Simulation summary

amorphous ternary oxide containing gallium and zinc in a mole ratio of 2 to 1, O atom (bonded to 2 Ga and 1 Zn; 3.50 Å from the defect) at an O vacancy (charge +2; the missing O was bonded to 2 Ga and 1 Zn; nearest metals Ga at 1.9 Å, Ga at 2.0 Å, Zn at 2.0 Å, Zn at 3.2 Å and Ga at 3.3 Å) by r2SCAN meta-GGA (remark: not checked against measurements; a learned potential made the glass; includes a lasting rearrangement of the glass; without the cell's charged background, about 0.2 eV higher per unit of positive charge; with the core hole its sign may differ) → initial-state O 1s core-level shift (CLS) from the mean O binding energy in the defect-free film 0.15 eV, ΔE_B(O 1s, initial state) with respect to the same site in the defect-free cell -0.09 eV
amorphous ternary oxide containing gallium and zinc in a mole ratio of 5 to 1, O atom (bonded to 3 Ga; 3.14 Å from the defect) at an O vacancy with two H 2.7 and 4.2 Å away (charge +2; as one H on metal and a hydroxyl; the missing O was bonded to 3 Ga; the metals nearest to the vacant site are Ga at 2.0 Å, Ga at 2.1 Å, Ga at 2.4 Å, Ga at 2.8 Å and Ga at 3.4 Å) by r2SCAN meta-GGA (remark: not checked against measurements; a learned potential made the glass; without the cell's charged background, about 0.2 eV higher per unit of positive charge; with the core hole its sign may differ) → initial-state O 1s core-level shift (CLS) from the mean O binding energy in the defect-free film -0.17 eV, ΔE_B(O 1s, initial state) with respect to the same site in the defect-free cell 0.35 eV
amorphous ternary oxide containing indium and zinc in a mole ratio of 2 to 1, O atom (bonded to 3 In; 3.61 Å from the defect) at interstitial H (charge +1; as a hydroxyl; nearest metals Zn at 2.3 Å, In at 2.6 Å, In at 2.7 Å, In at 2.8 Å and In at 3.0 Å) by r2SCAN meta-GGA (remark: not checked against measurements; a learned potential made the glass; without the cell's charged background, about 0.2 eV higher per unit of positive charge; with the core hole its sign may differ) → initial-state O 1s core-level shift (CLS) from the mean O binding energy in the defect-free film 0.21 eV, ΔE_B(O 1s, initial state) with respect to the same site in the defect-free cell 0.13 eV
amorphous In-Ga-Zn oxide (In:Ga:Zn = 3:1:2), O atom (bonded to 1 Ga and 2 Zn; 2.85 Å from the defect) at an O vacancy (charge +2; the missing O was bonded to 2 In, 1 Ga and 1 Zn; nearest metals In at 2.0 Å, Ga at 2.1 Å, In at 2.6 Å, Zn at 2.8 Å and Zn at 3.2 Å) by r2SCAN meta-GGA (remark: not checked against measurements; a learned potential made the glass; includes a lasting rearrangement of the glass; without the cell's charged background, about 0.2 eV higher per unit of positive charge; with the core hole its sign may differ) → initial-state O 1s core-level shift (CLS) from the mean O binding energy in the defect-free film 0.25 eV, ΔE_B(O 1s, initial state) with respect to the same site in the defect-free cell 0.51 eV
a-In–Ga–Zn–O with cation ratio In:Ga:Zn = 3:2:1, O atom (bonded to 3 In and 1 Ga; 2.82 Å from the defect) at an O vacancy (charge +2; the missing O was bonded to 4 In; nearest metals In at 2.4 Å, In at 2.4 Å, In at 2.6 Å, In at 2.7 Å and Ga at 3.3 Å) by r2SCAN meta-GGA (remark: not checked against measurements; a learned potential made the glass; includes a lasting rearrangement of the glass; without the cell's charged background, about 0.2 eV higher per unit of positive charge; with the core hole its sign may differ) → initial-state O 1s core-level shift (CLS) from the mean O binding energy in the defect-free film 0.43 eV, ΔE_B(O 1s, initial state) with respect to the same site in the defect-free cell 0.15 eV
amorphous ternary oxide containing indium and gallium in a mole ratio of 1 to 1, O atom (bonded to 1 In and 2 Ga; 3.41 Å from the defect) at interstitial H (charge +1; as a hydroxyl; nearest metals In at 2.5 Å, Ga at 2.7 Å, In at 2.7 Å, In at 2.8 Å and Ga at 2.9 Å) by r2SCAN meta-GGA (remark: not checked against measurements; a learned potential made the glass; without the cell's charged background, about 0.2 eV higher per unit of positive charge; with the core hole its sign may differ) → initial-state O 1s core-level shift (CLS) from the mean O binding energy in the defect-free film -0.24 eV, ΔE_B(O 1s, initial state) with respect to the same site in the defect-free cell 0.24 eV
amorphous In-Ga-Zn oxide (In:Ga:Zn = 1:1:2), O atom (bonded to 2 Ga and 2 Zn; to 2 Ga and 1 Zn without the defect; 3.01 Å from the defect) at an O vacancy (charge 0; the missing O was bonded to 2 In and 1 Ga; nearest metals Ga at 1.5 Å, In at 1.7 Å, In at 2.2 Å, Ga at 3.3 Å and Ga at 3.5 Å) by r2SCAN meta-GGA (remark: not checked against measurements; a learned potential made the glass; with the core hole its sign may differ) → initial-state O 1s core-level shift (CLS) from the mean O binding energy in the defect-free film -0.16 eV, ΔE_B(O 1s, initial state) with respect to the same site in the defect-free cell -0.24 eV
a-In–Ga–Zn–O with cation ratio In:Ga:Zn = 1:3:2, O atom (bonded to 1 In, 1 Ga and 1 Zn; 1.61 Å from the defect) at interstitial H (charge -1; as a hydroxyl; nearest metals Ga at 2.5 Å, Zn at 2.5 Å, Zn at 2.6 Å, Ga at 2.7 Å and In at 2.9 Å) by r2SCAN meta-GGA (remark: not checked against measurements; a learned potential made the glass; metals trap two of the electrons, and in HSE06 such forms are almost never as stable as charge +1; includes a lasting rearrangement of the glass; without the cell's charged background, about 0.2 eV higher per unit of positive charge; with the core hole its sign may differ) → initial-state O 1s core-level shift (CLS) from the mean O binding energy in the defect-free film -0.09 eV, ΔE_B(O 1s, initial state) with respect to the same site in the defect-free cell 0.44 eV
a-In–Ga–Zn–O with cation ratio In:Ga:Zn = 1:2:1, O atom (bonded to 2 Ga and 1 Zn; to 3 Ga and 1 Zn without the defect; 3.03 Å from the defect) at an O vacancy holding one H (charge +1; as H on metal; the missing O was bonded to 2 Ga and 1 Zn; nearest metals Ga at 1.6 Å, Zn at 2.6 Å, Ga at 2.7 Å, Ga at 2.9 Å and Ga at 3.1 Å) by r2SCAN meta-GGA (remark: not checked against measurements; a learned potential made the glass; without the cell's charged background, about 0.2 eV higher per unit of positive charge; with the core hole its sign may differ) → initial-state O 1s core-level shift (CLS) from the mean O binding energy in the defect-free film 0.29 eV, ΔE_B(O 1s, initial state) with respect to the same site in the defect-free cell -0.29 eV
In2O3 in the amorphous phase, O atom (bonded to 3 In; 3.49 Å from the defect) at interstitial H (charge +1; as a hydroxyl; nearest metals In at 2.7 Å, In at 2.7 Å, In at 2.7 Å, In at 3.2 Å and In at 3.8 Å) by r2SCAN meta-GGA (remark: not checked against measurements; a learned potential made the glass; the structure isn't a minimum in HSE06; without the cell's charged background, about 0.2 eV higher per unit of positive charge; with the core hole its sign may differ) → initial-state O 1s core-level shift (CLS) from the mean O binding energy in the defect-free film -0.24 eV, ΔE_B(O 1s, initial state) with respect to the same site in the defect-free cell 0.01 eV
amorphous In-Ga-Zn oxide (In:Ga:Zn = 1:4:1), O atom (bonded to 1 In, 2 Ga and 1 Zn; 3.30 Å from the defect) at interstitial H (charge +1; as a hydroxyl; nearest metals Zn at 2.4 Å, Ga at 2.6 Å, In at 2.7 Å, Ga at 2.9 Å and Ga at 3.3 Å) by r2SCAN meta-GGA (remark: not checked against measurements; a learned potential made the glass; without the cell's charged background, about 0.2 eV higher per unit of positive charge; with the core hole its sign may differ) → initial-state O 1s core-level shift (CLS) from the mean O binding energy in the defect-free film 0.38 eV, ΔE_B(O 1s, initial state) with respect to the same site in the defect-free cell 0.04 eV
a-In–Ga–Zn–O with cation ratio In:Ga:Zn = 1:3:6, O atom (bonded to 2 Ga and 2 Zn; 3.09 Å from the defect) at interstitial H (charge -1; as H on metal; nearest metals Zn at 1.7 Å, Ga at 1.7 Å, Zn at 2.5 Å, Zn at 2.9 Å and Zn at 3.1 Å) by r2SCAN meta-GGA (remark: not checked against measurements; a learned potential made the glass; usually not the lowest form at this charge; without the cell's charged background, about 0.2 eV higher per unit of positive charge; with the core hole its sign may differ) → initial-state O 1s core-level shift (CLS) from the mean O binding energy in the defect-free film 0.45 eV, ΔE_B(O 1s, initial state) with respect to the same site in the defect-free cell -0.20 eV